gas-phase dissociative ionization e⁻ + Mo(O)Et → MoO + C2H5⁺ + 2 e⁻ by ωB97M-V//ωB97X-D3(BJ) (remark: not checked against measurements) => 0 K thermochemical threshold energy 10.70 eV
gas-phase dissociative ionization e⁻ + AlMeBr → AlMe + Br⁺ + 2 e⁻ by r²SCAN-D4//ωB97X-D3(BJ) (remark: not checked against measurements) => 0 K thermochemical threshold energy 15.11 eV
gas-phase DI process e⁻ + RuF(OH) → 2e⁻ + RuF⁺ + OH by ωB97M-V//ωB97X-D3(BJ) (remark: not checked against measurements) => 0 K thermochemical threshold energy 12.25 eV
gas-phase ion-pair formation e⁻ + SiMe(OH) → SiMe⁺ + OH⁻ + e⁻ by ωB97M-V//ωB97X-D3(BJ) (remark: not checked against measurements) => 0 K thermochemical threshold energy 10.38 eV
gas-phase dissociative ionization e⁻ + Rh(CNMe) → Rh⁺ + CNMe + 2 e⁻, CNMe: methyl isocyanide by r²SCAN-D4//ωB97X-D3(BJ) (remark: not checked against measurements; an atom's spin-orbit lowering may be too small) => 0 K thermochemical threshold energy 10.04 eV
the gas-phase dissociative ionization e⁻ + LaCl2(NCO) → LaCl2 + NCO⁺ + 2 e⁻ by ωB97M-V//ωB97X-D3(BJ) (remark: not checked against measurements) => 0 K thermochemical threshold energy 16.97 eV
gas-phase dissociative electron attachment e⁻ + Zr(OiPr)2 → Zr(OiPr) + OiPr⁻ by B2GP-PLYP-D3(BJ)//ωB97X-D3(BJ) (remark: not checked against measurements; a ground state's spin is unsure; spin-contaminated) => 0 K thermochemical threshold energy 3.29 eV
gas-phase ion-pair formation e⁻ + Si(SiMe3)Cl2 → Si(SiMe3)Cl⁺ + Cl⁻ + e⁻ by r²SCAN-D4//ωB97X-D3(BJ) (remark: not checked against measurements) => 0 K thermochemical threshold energy 7.61 eV
the gas-phase dissociative ionization e⁻ + BiBr → Bi⁺ + Br + 2 e⁻ by PBE0-D3(BJ)//ωB97X-D3(BJ) (remark: not checked against measurements; an atom's spin-orbit lowering may be too small) => 0 K thermochemical threshold energy 10.08 eV
loss of O⁻ from AlO(OH) on gas-phase electron attachment to leave neutral Al(OH) by ωB97M-V//ωB97X-D3(BJ) (remark: not checked against measurements) => 0 K thermochemical threshold energy 2.73 eV
loss of Cl⁻ from HfCl₂(OH)₂ on gas-phase electron attachment to leave neutral HfCl(OH)₂ by PBE0-D3(BJ)//ωB97X-D3(BJ) (remark: not checked against measurements) => 0 K thermochemical threshold energy 1.74 eV
gas-phase dissociative electron attachment e⁻ + n-C4H10 → nBu⁻ + H, parent molecule: butane by PBE0-D3(BJ)//ωB97X-D3(BJ) (remark: not checked against measurements) => 0 K thermochemical threshold energy 4.30 eV